Within r²SCANh, Hg5Se4Te (R3m) is found to have a calculated bandgap energy of 0.00 eV.
MgCN₂ (Pnma, no. 62) (at p = 1.5 GPa) was studied in DD-RSH-CAM, where its calculated bandgap energy equals 7.20 eV.
Within DFT (PBEsol), Al₆N₅P (P31m, no. 157) ((0001) biaxial strain, ε = +2.4%) is found to have a calculated bandgap energy of 2.85 eV.
CuZnIn (F-43m, no. 216) (cell parameters taken from PtZnIn) was studied in HSE06 hybrid DFT, where its calculated bandgap energy equals 0.00 eV.
RbTaSCl₄ (C2, no. 5) was studied in DD-r²SCANH, where its calculated bandgap energy equals 4.79 eV.
Within DFT-LDA, NbWMo (P3m1, no. 156) is found to have a calculated bandgap energy of 0.00 eV.
tetragonal scheelite BiVO₄ was studied in CAM-B3LYP, where its calculated bandgap energy equals 6.40 eV.
MgCd3S4 (P3m1) was studied in GW (G₀W₀@r²SCAN), where its calculated bandgap energy equals 2.73 eV.
Within vdW-DF-C09, VSi (P2₁3, no. 198) is found to have a calculated bandgap energy of 0.00 eV.
Within HSEsol, V₃Cu (Cmmm, no. 65) is found to have a calculated bandgap energy of 0.00 eV.
Within rVV10, Ti₃Te₄ (R-3m, no. 166) is found to have a calculated bandgap energy of 0.00 eV.
HfMoC₂ (P6₃/mmc, no. 194) was studied in r²SCAN+SOC, where its calculated bandgap energy equals 0.00 eV.
Within HISS, FrPtO₂ (Cmcm, no. 63) is found to have a calculated bandgap energy of 0.00 eV.
Within DFT (PBEsol), 2H-SiC (P63mc) (+1.6% uniaxial strain along [1-100], other dimensions held) is found to have a calculated bandgap energy of 2.14 eV. In the lab, unstrained SiC (2H, P63mc) shows a band gap of 3.2 eV.
PtHgS₂ (P3m1, no. 156) was studied in HSE06 hybrid DFT (remark: doubtful: it relaxed to a cell whose proportions differ from the given one's by over 8%), where its calculated bandgap energy equals 0.82 eV.
Within HSE06 hybrid DFT, HfSiO₄ (P4/nbm, no. 125) is found to have a calculated bandgap energy of 5.77 eV. Experiment gives HfSiO4 (amorphous) a band gap of 6.0 eV.